amorphous In-Zn-O with In:Zn = 2:1, In atom (neighbours O at 2.06, 2.11, 2.12, 2.15 and 2.20 Å; nearest metal In at 3.13 Å; 2.78 Å from the defect) at interstitial H (charge 0; as H on metal; nearest metals Zn at 1.7 Å, Zn at 2.4 Å, In at 2.8 Å, In at 3.1 Å and Zn at 3.2 Å)
functional: HSE06 on r2SCAN geometries
remark: a learned potential made the glass; the structure isn't a minimum in HSE06; this form is never the stable one in HSE06
site-projected s spin magnetisation (PAW sphere): -0.002 electrons
p spin population ρ_p inside the atom's PAW sphere: -0.002 electrons
net spin of d character in the atom's projector augmented-wave sphere: 0.000 electrons

low-density amorphous InGaZnO4 (4.75 g/cm³), O atom (neighbours Ga at 1.90 Å (which has 4 O), In at 2.08 Å (5 O), In at 2.09 Å (4 O); 3.0 Å from the defect) at an O vacancy (charge +1; the missing O was bonded to 1 In and 2 Ga; nearest metals In at 1.7 Å, Ga at 1.8 Å, Ga at 2.3 Å, Ga at 3.2 Å and Ga at 3.6 Å)
functional: r2SCAN
remark: a learned potential made the glass; this form is never the stable one in HSE06
site-projected s spin magnetisation (PAW sphere): 0.010 electrons
p spin population ρ_p inside the atom's PAW sphere: 0.048 electrons

amorphous oxide with a metal composition of In:Ga:Zn = 5:1:6, H atom (neighbours In at 1.78 Å (which has 4 O); nearest O at 2.45 and 2.47 Å) at an O vacancy holding one H (charge 0; as H on metal; the missing O was bonded to 2 In and 2 Zn; nearest metals In at 2.0 Å, Zn at 2.0 Å, In at 2.2 Å, Zn at 2.7 Å and Ga at 3.6 Å)
functional: LAK on r2SCAN geometries
remark: a learned potential made the glass; this form is never the stable one in HSE06
site-projected s spin magnetisation (PAW sphere): 0.016 electrons

amorphous oxide with a metal composition of In:Ga:Zn = 1:3:6, Zn atom (neighbours O at 2.03, 2.04, 2.04 and 2.27 Å; nearest metal Zn at 2.89 Å; 2.03 Å from the defect) at an O vacancy (charge +1; the missing O was bonded to 1 Ga and 3 Zn; nearest metals Zn at 1.7 Å, Zn at 2.0 Å, Zn at 2.6 Å, Ga at 2.7 Å and Ga at 3.4 Å)
functional: r2SCAN
remark: a learned potential made the glass; this form is never the stable one in HSE06
site-projected s spin magnetisation (PAW sphere): 0.027 electrons
p spin population ρ_p inside the atom's PAW sphere: 0.021 electrons
net spin of d character in the atom's projector augmented-wave sphere: 0.010 electrons

non-crystalline Ga2O3, Ga atom (neighbours O at 1.85, 1.88 and 1.89 Å; H at 2.06 Å; nearest metal Ga at 2.71 Å; 1.79 Å from the defect) with the most spin in its sphere at an O vacancy holding one H (charge 0; as H on metal; the missing O was bonded to 3 Ga; nearest metals Ga at 1.6 Å, Ga at 1.8 Å, Ga at 2.0 Å, Ga at 3.2 Å and Ga at 3.4 Å)
functional: HSE06 on r2SCAN geometries
remark: a learned potential made the glass; this form is never the stable one in HSE06
site-projected s spin magnetisation (PAW sphere): 0.066 electrons
p spin population ρ_p inside the atom's PAW sphere: 0.064 electrons
net spin of d character in the atom's projector augmented-wave sphere: 0.012 electrons

amorphous oxide with a metal composition of In:Ga:Zn = 1:3:2, Ga atom (neighbours O at 1.84, 1.85 and 1.87 Å; nearest metal Ga at 2.59 Å; 1.94 Å from the defect) with the most spin in its sphere at an O vacancy holding one H (charge 0; as H on metal; the missing O was bonded to 2 Ga and 1 Zn; nearest metals Ga at 1.6 Å, Ga at 1.9 Å, Zn at 2.2 Å, Ga at 3.2 Å and Ga at 3.3 Å)
functional: r2SCAN
remark: a learned potential made the glass; this form is never the stable one in HSE06
site-projected s spin magnetisation (PAW sphere): 0.112 electrons
p spin population ρ_p inside the atom's PAW sphere: 0.115 electrons
net spin of d character in the atom's projector augmented-wave sphere: 0.008 electrons

amorphous In-Ga-Zn oxide (In:Ga:Zn = 3:1:2), In atom (neighbours O at 2.11, 2.14, 2.15, 2.27 and 2.53 Å; H at 1.87 Å; nearest metal Zn at 2.95 Å; 1.87 Å from the defect) at an O vacancy holding one H (charge 0; as H on metal; the missing O was bonded to 2 In, 1 Ga and 1 Zn; nearest metals Zn at 1.9 Å, Ga at 2.0 Å, In at 2.1 Å, In at 2.2 Å and Ga at 3.7 Å)
functional: HSE06 on r2SCAN geometries
remark: a learned potential made the glass; it may ionize in a larger cell; this form is never the stable one in HSE06
site-projected s spin magnetisation (PAW sphere): 0.012 electrons
p spin population ρ_p inside the atom's PAW sphere: 0.010 electrons
net spin of d character in the atom's projector augmented-wave sphere: 0.003 electrons

amorphous Ga-Zn-O with Ga:Zn = 1:1, O atom (neighbours Zn at 1.97 Å (which has 4 O), Ga at 1.99 Å (3 O), Ga at 2.01 Å (4 O), Zn at 2.11 Å (4 O); 4.8 Å from the defect) at an O vacancy holding one H (charge 0; as H on metal; the missing O was bonded to 2 Ga and 1 Zn; nearest metals Ga at 1.8 Å, Zn at 2.0 Å, Ga at 2.9 Å, Zn at 3.0 Å and Zn at 3.1 Å)
functional: LAK on r2SCAN geometries
remark: a learned potential made the glass; this form is never the stable one in HSE06
site-projected s spin magnetisation (PAW sphere): 0.008 electrons
p spin population ρ_p inside the atom's PAW sphere: 0.059 electrons

amorphous Ga-Zn-O with Ga:Zn = 1:2, O atom (neighbours Ga at 1.83 Å (which has 4 O), Zn at 1.90 Å (5 O), Zn at 1.94 Å (4 O); 2.51 Å from the defect) at interstitial H (charge 0; as H on metal; nearest metals Zn at 1.7 Å, Zn at 1.9 Å, Zn at 2.9 Å, Zn at 3.0 Å and Ga at 3.1 Å)
functional: HSE06 on r2SCAN geometries
remark: a learned potential made the glass; this form is never the stable one in HSE06
site-projected s spin magnetisation (PAW sphere): 0.005 electrons
p spin population ρ_p inside the atom's PAW sphere: 0.174 electrons

amorphous oxide with a metal composition of In:Ga:Zn = 4:2:3, In atom (neighbours O at 2.08, 2.15, 2.16, 2.22 and 2.25 Å; nearest metal In at 3.00 Å; 2.14 Å from the defect) at an O vacancy (charge +1; the missing O was bonded to 3 In; nearest metals In at 2.1 Å, In at 2.1 Å, In at 2.5 Å, Zn at 2.9 Å and In at 3.3 Å)
functional: LAK on r2SCAN geometries
remark: a learned potential made the glass; it may ionize in a larger cell; this form is never the stable one in HSE06
site-projected s spin magnetisation (PAW sphere): 0.035 electrons
p spin population ρ_p inside the atom's PAW sphere: 0.035 electrons
net spin of d character in the atom's projector augmented-wave sphere: 0.009 electrons

amorphous Ga-Zn-O with Ga:Zn = 1:5, Zn atom (neighbours O at 1.83, 1.91 and 1.96 Å; nearest metal Zn at 2.94 Å; 2.34 Å from the defect) at an O vacancy (charge +1; the missing O was bonded to 5 Zn; nearest metals Zn at 2.2 Å, Zn at 2.2 Å, Zn at 2.3 Å, Zn at 2.4 Å and Zn at 2.7 Å)
functional: LAK on r2SCAN geometries
remark: a learned potential made the glass; it may ionize in a larger cell; this form is never the stable one in HSE06
site-projected s spin magnetisation (PAW sphere): 0.001 electrons
p spin population ρ_p inside the atom's PAW sphere: 0.003 electrons
net spin of d character in the atom's projector augmented-wave sphere: 0.008 electrons

amorphous Ga-Zn-O with Ga:Zn = 5:1, Ga atom (neighbours O at 1.90, 1.95, 1.96, 2.00, 2.02 and 2.05 Å; nearest metal Ga at 2.78 Å; 4.7 Å from the defect) at an O vacancy holding one H (charge 0; as H on metal; the missing O was bonded to 3 Ga; nearest metals Ga at 1.6 Å, Ga at 1.8 Å, Ga at 2.3 Å, Ga at 3.4 Å and Ga at 3.5 Å)
functional: LAK on r2SCAN geometries
remark: a learned potential made the glass; this form is never the stable one in HSE06
site-projected s spin magnetisation (PAW sphere): 0.003 electrons
p spin population ρ_p inside the atom's PAW sphere: 0.003 electrons
net spin of d character in the atom's projector augmented-wave sphere: 0.001 electrons

amorphous In-Ga-O with In:Ga = 1:5, In atom (neighbours O at 2.00, 2.04, 2.23, 2.28, 2.45 and 2.47 Å; nearest metal Ga at 3.30 Å; 5.88 Å from the defect) at an O vacancy holding one H (charge 0; as H on metal; the missing O was bonded to 3 Ga; nearest metals Ga at 1.8 Å, Ga at 1.9 Å, Ga at 2.2 Å, Ga at 3.3 Å and In at 3.9 Å)
functional: r2SCAN
remark: a learned potential made the glass; the structure isn't a minimum in HSE06; this form is never the stable one in HSE06
site-projected s spin magnetisation (PAW sphere): 0.003 electrons
p spin population ρ_p inside the atom's PAW sphere: 0.001 electrons
net spin of d character in the atom's projector augmented-wave sphere: 0.000 electrons

amorphous In-Zn oxide (In:Zn = 1:3), H atom (neighbours Zn at 1.68 Å (which has 3 O), Zn at 1.78 Å (3 O); nearest O at 2.66 and 2.71 Å; H at 1.98 Å) with the most spin in its sphere at an O vacancy holding two H (charge +1; as two H on metals; the missing O was bonded to 1 In and 3 Zn; nearest metals Zn at 1.9 Å, Zn at 2.1 Å, Zn at 2.2 Å, In at 2.4 Å and Zn at 3.0 Å)
functional: LAK on r2SCAN geometries
remark: a learned potential made the glass; the structure isn't a minimum in HSE06; this form is never the stable one in HSE06
site-projected s spin magnetisation (PAW sphere): 0.116 electrons

amorphous oxide with a metal composition of In:Ga:Zn = 2:1:1, In atom (neighbours O at 2.06, 2.08, 2.15 and 2.15 Å; nearest metal Ga at 2.97 Å; 2.15 Å from the defect) at an O vacancy (charge +1; the missing O was bonded to 1 In, 2 Ga and 1 Zn; nearest metals Ga at 1.8 Å, Ga at 1.9 Å, In at 2.2 Å, Zn at 2.2 Å and In at 3.7 Å)
functional: HSE06 on r2SCAN geometries
remark: a learned potential made the glass; this form is never the stable one in HSE06
site-projected s spin magnetisation (PAW sphere): 0.026 electrons
p spin population ρ_p inside the atom's PAW sphere: 0.020 electrons
net spin of d character in the atom's projector augmented-wave sphere: 0.009 electrons

amorphous Ga-Zn oxide (Ga:Zn = 2:1), Zn atom (neighbours O at 1.92, 1.94, 1.98 and 2.08 Å; nearest metal Ga at 2.90 Å; 6.51 Å from the defect) at an O vacancy holding one H (charge 0; as H on metal; the missing O was bonded to 2 Ga and 1 Zn; nearest metals Zn at 1.6 Å, Ga at 1.9 Å, Ga at 2.2 Å, Zn at 3.3 Å and Zn at 3.6 Å)
functional: LAK on r2SCAN geometries
remark: a learned potential made the glass; this form is never the stable one in HSE06
site-projected s spin magnetisation (PAW sphere): 0.002 electrons
p spin population ρ_p inside the atom's PAW sphere: 0.002 electrons
net spin of d character in the atom's projector augmented-wave sphere: 0.002 electrons

amorphous In-Ga-O with In:Ga = 1:1, Ga atom (neighbours O at 1.83, 1.83 and 1.86 Å; nearest metal Ga at 3.09 Å; 1.72 Å from the defect) at an O vacancy (charge +1; the missing O was bonded to 1 In and 2 Ga; nearest metals Ga at 1.7 Å, In at 1.9 Å, Ga at 2.6 Å, Ga at 3.3 Å and In at 3.4 Å)
functional: HSE06 on r2SCAN geometries
remark: a learned potential made the glass; this form is never the stable one in HSE06
site-projected s spin magnetisation (PAW sphere): 0.043 electrons
p spin population ρ_p inside the atom's PAW sphere: 0.078 electrons
net spin of d character in the atom's projector augmented-wave sphere: 0.013 electrons

amorphous oxide with a metal composition of In:Ga:Zn = 1:4:1, Ga atom (neighbours O at 1.86, 1.86, 1.93, 1.95 and 1.98 Å; nearest metal In at 2.99 Å; 2.12 Å from the defect) at an O vacancy (charge +1; the missing O was bonded to 1 In and 3 Ga; nearest metals Ga at 1.8 Å, Ga at 2.1 Å, Ga at 2.5 Å, In at 2.5 Å and Ga at 3.2 Å)
functional: LAK on r2SCAN geometries
remark: a learned potential made the glass; this form is never the stable one in HSE06
site-projected s spin magnetisation (PAW sphere): 0.000 electrons
p spin population ρ_p inside the atom's PAW sphere: 0.000 electrons
net spin of d character in the atom's projector augmented-wave sphere: 0.003 electrons

amorphous oxide with a metal composition of In:Ga:Zn = 1:1:2, In atom (neighbours O at 2.13, 2.17, 2.17, 2.18, 2.21 and 2.31 Å; nearest metal Zn at 3.01 Å; 3.83 Å from the defect) at interstitial H (charge 0; as H on metal; nearest metals Zn at 1.7 Å, Zn at 2.0 Å, Ga at 2.6 Å, Ga at 3.3 Å and In at 3.3 Å)
functional: LAK on r2SCAN geometries
remark: a learned potential made the glass; the structure isn't a minimum in HSE06; this form is never the stable one in HSE06
site-projected s spin magnetisation (PAW sphere): -0.004 electrons
p spin population ρ_p inside the atom's PAW sphere: -0.003 electrons
net spin of d character in the atom's projector augmented-wave sphere: 0.001 electrons

amorphous In-Ga-Zn oxide (In:Ga:Zn = 1:2:1), Zn atom (neighbours O at 1.90, 1.96, 2.07 and 2.34 Å; nearest metal Ga at 3.04 Å; 2.32 Å from the defect) at an O vacancy (charge +1; the missing O was bonded to 1 In, 2 Ga and 1 Zn; nearest metals Ga at 1.8 Å, Zn at 2.3 Å, Ga at 2.4 Å, In at 2.5 Å and Ga at 3.6 Å)
functional: r2SCAN
remark: a learned potential made the glass; this form is never the stable one in HSE06
site-projected s spin magnetisation (PAW sphere): 0.005 electrons
p spin population ρ_p inside the atom's PAW sphere: 0.008 electrons
net spin of d character in the atom's projector augmented-wave sphere: 0.006 electrons

amorphous In-Zn-O with In:Zn = 5:1, O atom (neighbours Zn at 1.98 Å (which has 5 O), Zn at 2.07 Å (4 O), Zn at 2.09 Å (5 O), In at 2.20 Å (5 O); 2.34 Å from the defect) with the most spin in its sphere at an O vacancy holding two H (charge +1; as two H on metals; the missing O was bonded to 3 In; nearest metals In at 2.1 Å, In at 2.1 Å, In at 2.2 Å, Zn at 3.3 Å and Zn at 3.4 Å)
functional: LAK on r2SCAN geometries
remark: a learned potential made the glass; the structure isn't a minimum in HSE06; this form is never the stable one in HSE06
site-projected s spin magnetisation (PAW sphere): 0.007 electrons
p spin population ρ_p inside the atom's PAW sphere: 0.227 electrons

amorphous In-Ga-Zn oxide (In:Ga:Zn = 3:1:1), In atom (neighbours O at 2.02, 2.07, 2.18 and 2.42 Å; nearest metal In at 3.15 Å; 2.07 Å from the defect) with the most spin in its sphere at an O vacancy (charge +1; the missing O was bonded to 4 In; nearest metals In at 1.9 Å, In at 2.1 Å, In at 2.3 Å, In at 2.8 Å and Zn at 3.8 Å)
functional: LAK on r2SCAN geometries
remark: a learned potential made the glass; the structure isn't a minimum in HSE06; this form is never the stable one in HSE06
site-projected s spin magnetisation (PAW sphere): 0.072 electrons
p spin population ρ_p inside the atom's PAW sphere: 0.074 electrons
net spin of d character in the atom's projector augmented-wave sphere: 0.004 electrons

amorphous In-Zn-O with In:Zn = 1:2, Zn atom (neighbours O at 1.90, 1.90, 2.00 and 2.05 Å; nearest metal Zn at 2.54 Å; 3.83 Å from the defect) at interstitial H (charge 0; as H on metal; nearest metals Zn at 2.2 Å, In at 2.5 Å, In at 2.6 Å, In at 2.9 Å and Zn at 3.0 Å)
functional: r2SCAN
remark: a learned potential made the glass; the structure isn't a minimum in HSE06; this form is never the stable one in HSE06
site-projected s spin magnetisation (PAW sphere): 0.002 electrons
p spin population ρ_p inside the atom's PAW sphere: 0.003 electrons
net spin of d character in the atom's projector augmented-wave sphere: 0.003 electrons

amorphous oxide with a metal composition of In:Ga:Zn = 2:1:2, Zn atom (neighbours O at 1.90 and 1.98 Å; H at 1.61 Å; nearest metal In at 2.82 Å; 1.61 Å from the defect) at an O vacancy holding one H (charge 0; as H on metal; the missing O was bonded to 2 In and 1 Zn; nearest metals Zn at 1.8 Å, In at 2.1 Å, In at 2.4 Å, Zn at 2.9 Å and Ga at 3.6 Å)
functional: LAK on r2SCAN geometries
remark: a learned potential made the glass; this form is never the stable one in HSE06
site-projected s spin magnetisation (PAW sphere): 0.030 electrons
p spin population ρ_p inside the atom's PAW sphere: 0.059 electrons
net spin of d character in the atom's projector augmented-wave sphere: 0.010 electrons